Within r2SCAN+rVV10, DyLaO3 (space group Pnma) is found to have a ρ_calc of 7.67 g/cm³ and an energy relative to competing phases of 13 meV per atom.
Within r2SCAN+rVV10, a Ru2ThSi2(116) slab (space group I4/mmm) is found to have a surface energy per unit area of 2.2 J m-2.
Ga2Nb3 (space group P4/mbm) was studied in phonons alone in r2SCAN, at 300 K, where its electron mean free path λ at 300 K (r2SCAN) equals 10.2 nm.
Within r2SCAN+rVV10, a LaGeBi(111) slab (space group Cmcm) is found to have a surface energy per unit area of 0.9 J m-2.
SrGaP (space group Pnma) was studied in DFT-r2SCAN, where its volume per atom equals 24 Å³/atom.
Experiment gives Al2Ca3O6 (Pa-3) a formation enthalpy of -3600 kJ/mol (298 K). Within DFT-r2SCAN, Al2Ca3O6 (space group P1) is found to have an E_form of -3.2 eV/atom.
Within r2SCAN, of the electrons alone, at long wavelengths, In2BaSb4 (space group Pnma) is found to have a n_max − n_min of 1.303 and a real part of the refractive index of 4.444.
Cu2RhBa (space group R3m) was studied in DFT-r2SCAN, where its ρph(300 K) along the best-conducting direction (r2SCAN, SOC-corrected where applicable) equals 8.92 μΩ-cm.
Experiment gives MnO (Fm-3m) a thermal conductivity of 0.1 W/(cm K) (single crystal, 310 K, Verneuil-grown, unannealed). rock-salt MnO (space group Fm-3m) was studied in Boltzmann equation in r2SCAN+U (remark: without scattering by spins), where its κ_lat anisotropy ratio (max/min) at 300 K from BTE calculations using r2SCAN with a Hubbard U correction equals 1.00, its minimum over directions of the lattice thermal conductivity κl at 300 K from Boltzmann transport using r2SCAN with a Hubbard U correction equals 14.55 W m-1 K-1 and its r2SCAN+U direction-averaged lattice thermal conductivity κL at 300 K equals 14.55 W m-1 K-1.
Within DFT-r2SCAN, CsK2Sc(PO4)2 (space group P-3m1) is found to have a magnetization M of 0.0 μB per atom.
Within rev-vdW-DF2, NbCs4O4 (space group I-4) is found to have an E_form of -2.0 eV/atom.
The (111) surface of HfTaN (space group P4/nmm) was studied in DFT-r2SCAN, where its work function equals 3.1 eV.
a Hg3Dy2(01-15) slab (space group R-3m) was studied in DFT-r2SCAN, where its surface energy per unit area equals 0.9 J m-2.
Within r2SCAN+D4, α-V2Zn2O7 (space group C2/c) is found to have an E_form of -2.3 eV/atom.
Within r2SCAN+rVV10, an InScTe3(010) slab (space group Cmc2_1) is found to have a surface energy per unit area of 0.1 J m-2.
InKO (space group C2/m) (carriers: holes, per-atom: 0.1) was studied in DFT-r2SCAN, where its r2SCAN-calculated critical temperature for superconductivity at a hole doping level of 0.1 per atom equals 1.7 K, its superconducting critical temperature Tc at a hole doping of 0.1 per atom (anisotropic theory, r2SCAN) equals 1.7 K, its λ (r2SCAN, 0.1 holes/atom) equals 0.54 and its ω_log (r2SCAN, 0.1 holes/atom) equals 11.7 meV.
GaY3S2 (space group C2/m) was studied in DFT-HSE06, where its ρ_calc equals 4.89 g/cm³ and its energy relative to competing phases equals 62 meV per atom.
Within DFT-HSE06, MoLaN3 (space group C2/c) is found to have a theoretical smallest direct gap of 3.22 eV, a ρ_calc of 5.65 g/cm³ and an energy relative to competing phases of 15 meV per atom.
KBaSb (space group P-62m) was studied in r2SCAN's bands fitted to HSE06's (with spin-orbit coupling), where its input bandgap (HSE06+SOC) equals 1.15 eV.
Within DFT-r2SCAN, Ti6Al2C (space group P-3m1) is found to have a ρ_calc of 4.23 g/cm³, an energy relative to competing phases of 26 meV per atom, a cohesive energy of the solid of 5.24 eV/atom and a density of states at the Fermi energy of 0.77 per eV per atom.
Within r2SCAN+rVV10, TlScO2 (space group Pmmn) is found to have a volume per atom of 16 Å³/atom.
an ordered AlSb0.5P0.5(102) slab (space group I-42d) was studied in r2SCAN+rVV10, where its surface energy per unit area equals 0.9 J m-2.
a NiTi4C2(131) slab (space group Cmcm) (nonmagnetic calculation) was studied in DFT-r2SCAN, where its surface energy per unit area equals 2.3 J m-2.
Within Boltzmann equation in the hybrid HSE06, IrSb2 (space group P21/c) is found to have a relative coherence contribution to the lattice thermal conductivity at 300 K (HSE06) of 0.33 %, a ratio of maximum to minimum directional lattice thermal conductivity at 300 K from the Boltzmann transport equation with HSE06 of 1.24, a lattice thermal conductivity along the least conductive direction at 300 K (BTE, HSE06) of 19.17 W m-1 K-1, a mean relative phonon linewidth at 300 K (HSE06) of 0.2 % and a HSE06-BTE ⟨κl⟩ at 300 K of 21.93 W m-1 K-1.